DFT results

alpha-Al2O3 in R-3c, Ge on Al's site next to a vacancy of Al, charge +1, spin 3/2, about C3 symmetry, nucleus: Al with 6 O at 1.82 to 2.00 Å, 1.93 Å from the atom with the most spin, mean of 3 alike | HSE06 (remark: a state with opposed spins is lower; the ground state is unsure) | aluminum-27 nuclear quadrupole coupling eQV_zz/h: 3.49 MHz | electric field gradient asymmetry parameter: 0.64 | net spin within the atom's Voronoi cell: -0.007 electrons | net s-electron spin within the atom's projector augmented-wave sphere: -0.003 electrons | atomic p spin population ρp (PAW sphere): -0.004 electrons | integrated d spin density inside the atomic PAW sphere: -0.001 electrons